Simulation summary

Formula & Space group & Functional & Result & experiment \\
\hline
MgNi8 & I4/mmm & DFT-r2SCAN & density 8.25 g/cm³; energy above competing phases 60 meV/atom; cohesive energy 4.32 eV/atom; states at Fermi level 1.03 per eV per atom & - \\
Fe4GeP3Sr2 & Amm2 & DFT-r2SCAN & density 5.16 g/cm³; energy above competing phases 56 meV/atom; cohesive energy 4.25 eV/atom; states at Fermi level 0.52 per eV per atom & - \\
NbO3Rb & Imma & DFT-r2SCAN & density 2.24 g/cm³; energy above competing phases 109 meV/atom; cohesive energy 5.76 eV/atom & - \\
Cu2HfK2Se4 & C2/m & DFT-r2SCAN & density 5.56 g/cm³; energy above competing phases 1 meV/atom; cohesive energy 4.03 eV/atom & - \\
MgTe4Zn3 & I-42m & r2SCAN+rVV10 & density 5.16 g/cm³; energy above competing phases 14 meV/atom; cohesive energy 2.75 eV/atom & - \\
Mn5O13Sr5 & P4/m & r2SCAN+U & density 5.38 g/cm³ & - \\
LuSF & P-3m1 & DFT-PBE & density 6.67 g/cm³; cohesive energy 5.68 eV/atom & LuSF (hexagonal β, P63/mmc): density 6.73 g/cm³ (X-ray density) \\
AsHf3Sb2Ti3 & P-62m & DFT-r2SCAN & density 9.61 g/cm³; cohesive energy 5.28 eV/atom; states at Fermi level 0.804 per eV per atom & - \\
Lu2Pd2Tl & P4/mbm & DFT-r2SCAN & density 12.15 g/cm³; cohesive energy 4.60 eV/atom; states at Fermi level 0.36 per eV per atom & - \\
LiNa2P2Ru2 & I4/mmm & DFT-r2SCAN & density 3.94 g/cm³; cohesive energy 3.83 eV/atom; states at Fermi level 0.57 per eV per atom & - \\
La2SnTe3 & P-4m2 & DFT-PBEsol & density 7.09 g/cm³; states at Fermi level 0.24 per eV per atom & - \\
TiSeI & P21/m & r2SCAN+rVV10 & density 5.19 g/cm³; energy above competing phases 20 meV/atom; cohesive energy 4.19 eV/atom; states at Fermi level 0.31 per eV per atom & - \\